Simulation summary

compound	space group	case	theory	result	experimental value
hcp Hf	P63/mmc	-	GGA-PBEsol	lattice constant a 3.160 Å; lattice constant c 5.001 Å; density 13.71 g/cm³; mean distance to the nearest neighbour 3.095 Å	a = 3.195 Å, density = 13.3 g/cm³ (α)
AlB2-type MgB2	P6/mmm	uniaxial strain ∥ [0001]: -1.6%	GGA-PBEsol	lattice constant a 3.068 Å; lattice constant c 3.436 Å; density 2.722 g/cm³; mean distance to the nearest neighbour 2.004 Å; shortest distance from Mg to its first shell of neighbours 2.468 Å; longest distance from Mg to its first shell of neighbours 2.468 Å	unstrained MgB2 (AlB2 type, P6/mmm): a = 3.083, c = 3.521 Å, density = 2.55 g/cm³ (theoretical density)
Al1 As2 B1	P-4m2	external pressure of 2 GPa	GGA-PBEsol	lattice constant a 3.621 Å; lattice constant c 5.392 Å; density 4.406 g/cm³; mean distance to the nearest neighbour 2.201 Å; shortest distance from As to its first shell of neighbours 2.138 Å; longest distance from As to its first shell of neighbours 2.390 Å	-
B1 KBr	-	-	GGA-PBEsol	lattice constant a 6.528 Å; density 2.841 g/cm³; mean distance to the nearest neighbour 3.264 Å; mean distance from K to its 6 nearest neighbours 3.264 Å	a = 6.58 Å (rock-salt, powder X-ray diffraction), density = 2.756 g/cm³ (single crystal)